First-principles data

## hfac (hexafluoroacetylacetonate) H-loss step Ir(hfac)(CO)$_2$* → Ir(CF$_3$C(O)CC(CF$_3$)O)(CO)$_2$* + H* on Ir(111) precovered with 15.5 Zn per nm², 1.61 nm² cell, hfac: hexafluoroacetylacetonate
optB88-vdW//rev-vdW-DF2 results
remark: the same calculation in rev-vdW-DF2 missed its lab check on clean surfaces' barriers; it binds differently on the clean surface
transition-state energy relative to that on the clean surface, both referenced to the gas phase: 2.68 eV

## reaction Ni(CH2CHCH2)(Cp)* → Ni(CH2CHCH)(Cp)* + H* on Si-terminated NiSi2(111) precovered with 7.8 Cl per nm², surface cell area 1.15 nm²
rev-vdW-DF2 results
remark: this method missed its lab check on clean surfaces' barriers; the surface itself rearranges; the layer rearranges into a higher form than its reference, and a lower one may exist; it binds differently on the clean surface
transition-state energy relative to that on the clean surface, both referenced to the gas phase: 2.00 eV

## dissociation of adsorbed Al(CH$_3$)$_2$Cl into adsorbed Al(CH$_3$)$_2$ and Cl on the Br-covered, Al-terminated Al$_3$Ta(110) surface (7.2 Br nm⁻²), surface cell area 1.4 nm²
rev-vdW-DF2 results
remark: this method missed its lab check on clean surfaces' barriers; the layer has a lower arrangement that the search missed; the surface itself rearranges; counts from the reactant's rearranged layer; may include a further rebuilding of the surface; the clean surface was searched harder than the layer; it binds differently on the clean surface; the clean surface's value is doubtful
transition-state energy relative to that on the clean surface, both referenced to the gas phase: 0.99 eV

## dissociation of adsorbed CH$_3$CH(CH$_3$)OH into adsorbed CH$_3$C(CH$_3$)OH and H on Ru(0001) with 1.3 preadsorbed ethylbenzene molecules per nm², 1.59 nm² cell, PhEt: ethylbenzene
rev-vdW-DF2 results
remark: this method missed its lab check on clean surfaces' barriers; the clean surface's cell may differ in width
transition-state energy relative to that on the clean surface, both referenced to the gas phase: 0.08 eV

## elementary step CH$_3$OH* → CH$_3$* + OH* over Rh(211) at an (EtCp) precoverage of 1.7 per nm², surface cell area 1.78 nm²
r2SCAN+rVV10//rev-vdW-DF2 results
remark: the same calculation in rev-vdW-DF2 missed its lab check on clean surfaces' barriers; a lower path, on which other bonds change too, may exist; the slab's lower magnetic state isn't used; the clean surface's cell may differ in width
transition-state energy relative to that on the clean surface, both referenced to the gas phase: 0.26 eV

## reaction Ni(tmeda)Cl2* + Si* → Ni(tmeda)Cl* + SiCl* on Ni/Si-terminated NiSi(111) precovered with 2.6 Si per nm², 1.54 nm² cell, tmeda: tetramethylethylenediamine
r2SCAN+rVV10//rev-vdW-DF2 results
remark: the same calculation in rev-vdW-DF2 missed its lab check on clean surfaces' barriers; the clean surface's cell may differ in width; the clean surface's value is doubtful; further bonds break past the saddle; it binds differently on the clean surface
transition-state energy relative to that on the clean surface, both referenced to the gas phase: 0.77 eV

## the reaction H2O2* → OOH* + H* on Mo(110) precovered with 2.3 (EtCp) per nm², 1.75 nm² cell
optB88-vdW//rev-vdW-DF2 results
remark: the same calculation in rev-vdW-DF2 missed its lab check on clean surfaces' barriers; only an estimate, as no saddle converged; the clean surface's cell may differ in width; the clean surface's value is doubtful; the top lies below the separated reactants or products
transition-state energy relative to that on the clean surface, both referenced to the gas phase: 0.24 eV

## reaction Ru(C6H6)(chd)* → Ru(chd)* + C6H6* on Al-terminated RuAl(100) precovered with 14.9 Al per nm², 1.61 nm² cell, chd: 1,3-cyclohexadiene
r2SCAN+rVV10//rev-vdW-DF2 results
remark: the same calculation in rev-vdW-DF2 missed its lab check on clean surfaces' barriers; the barrier may be too high, as the path starts above the reactants' lowest state; the layer is metastable; DFT didn't follow the whole path; the clean surface's value is doubtful
transition-state energy relative to that on the clean surface, both referenced to the gas phase: -0.26 eV